Compound, Symmetry, Case, Functional, Remark, Result
Hf6In2N, P-3m1, "(10-10) surface, 10.8 Å film", HISS, -, "near-Fermi-level density of states (DOS, window half-width ≈ 0.2 eV) 0.624 states/eV per atom"
monoclinic CeRuSn, C2/m, "(001) face, thickness t = 14.4 Å", PBEsol, "doubtful: the average over energy may be far from the value at the Fermi level itself, and can even change the other way", "near-Fermi-level density of states (DOS, window half-width ≈ 0.2 eV) 1.184 states/eV per atom"
Mg6PtAg2, P-3m1, "(10-11) surface, 3.7 Å film", mBEEF, doubtful, "near-Fermi-level density of states (DOS, window half-width ≈ 0.2 eV) 0.485 states/eV per atom"
tetragonal Co₈Cu, I4/mmm, "(001) face, thickness t = 5.2 Å", PBEsol, -, "near-Fermi-level density of states (DOS, window half-width ≈ 0.2 eV) 1.325 states/eV per atom; maximum site-projected spin moment 1.876 μ_B"
orthorhombic La₃Pt₂NiZnSn₂, Amm2, -, r²SCAN, "doubtful: the average over energy may be far from the value at the Fermi level itself, and can even change the other way", "near-Fermi-level density of states (DOS, window half-width ≈ 0.2 eV) 0.567 states/eV per atom"
orthorhombic Pd₅In₂Ge, Pbam, "(100) face, thickness t = 5.6 Å", PBEsol, -, "near-Fermi-level density of states (DOS, window half-width ≈ 0.2 eV) 0.438 states/eV per atom"
monoclinic Co₃PtNi₂, C2/m, -, r²SCAN, -, "near-Fermi-level density of states (DOS, window half-width ≈ 0.2 eV) 0.964 states/eV per atom; spin polarization near the Fermi level -69.26 %; maximum site-projected spin moment 2.038 μ_B"
Zr₂TiCu, -, "(110) slab, around 11 angstroms thick, outermost copper swapped out for manganese", r²SCAN, doubtful, "near-Fermi-level density of states (DOS, window half-width ≈ 0.2 eV) 1.129 states/eV per atom"